Computed values

Q: What does r2SCAN meta-GGA give for the C_Si-Mg_Si associate in alpha-quartz silica (P3221) (charge -2) (remark: such values missed their lab check)?
A: The initial-state O 1s binding-energy shift from the perfect crystal (one atom 0.7 Å from the defect's centre) is -3.07 eV, the initial-state O 1s binding-energy shift from the perfect crystal (one atom 2.1 Å from the defect's centre) is -1.61 eV, the initial-state O 1s binding-energy shift from the perfect crystal (one atom 2.4 Å from the defect's centre) is -3.99 eV, the initial-state O 1s binding-energy shift from the perfect crystal (one atom 2.5 Å from the defect's centre) is -1.55 eV, the initial-state O 1s binding-energy shift from the perfect crystal (one atom 2.7 Å from the defect's centre) is -1.44 eV and the initial-state O 1s binding-energy shift from the perfect crystal (one atom 2.9 Å from the defect's centre) is -3.99 eV.